* hydroxyl-covered ($\bar{1}$11) face of monoclinic-phase HfO$_{2}$ with 2.3 singly coordinated and 2.3 bridging OH species per nm², reaction C4H9S* + H* → BuSH at a full inhibitor layer of butanethiol (bound by BuSH + OH* → C4H9S* + H2O; 3.8 per nm²), supercell area of 1.31 nm²: rev-vdW-DF2//r2SCAN+rVV10 (remark: r2SCAN+rVV10 missed its lab check on layers' densities and losses) reaction energy to the adsorbed products 0.55 eV, energy of reaction to the separated products 1.71 eV, desorption energy of the gaseous by-product 1.15 eV
* TiN (100), bare, Co(CO)3(NO) adsorbed, supercell area of 1.16 nm²: r2SCAN+rVV10 (remark: its electronic state is in doubt; the adsorbed molecule has a nearly broken bond) change in the cell's dipole moment on adsorption (positive if its positive end points outward) -1.14 e Å, work-function shift on adsorption 1.73 eV, zero-point energy correction to the adsorption energy -0.01 eV, entropy change on adsorption (harmonic approximation, 250 °C, 1 bar) -232 J/(mol K)
* amorphous SiO2 with 4.1 OH per nm², reaction Ru(tmm)(CO)3 → Ru(tmm)(CO)2* + CO (Ru(tmm)(CO)3 = tricarbonyl(trimethylenemethane)ruthenium) at a full inhibitor layer of (dimethylamino)dimethyl(octyl)silane (bound by SiMe2(nOct)(NMe2) + H* → SiC10H23* + C2H7N; 2.8 per nm²), less one molecule per cell,, 1.45 nm² cell, gas at 10 Pa: transition-state theory on r2SCAN+rVV10 (remark: not checked against measurements; an unconfirmed saddle; one patch of a glass that a learned potential made; the reference layer relaxed to a lower form; the slab has a lower form; with estimated vibrations) Arrhenius parameter E$_{a}$ for the rate constant from the adsorbed state at 250 °C 1.87 eV, log10 of the attempt frequency for reaction from the adsorbed state in s⁻¹ at 250 °C 11.9, log k (base 10, k in s⁻¹) for the surface reaction from the adsorbed state at 250 °C -6.1, log10(k$_{rev}$/s⁻¹) at 250 °C 9.5, log10 of the reactive sticking probability at 250 °C -17.9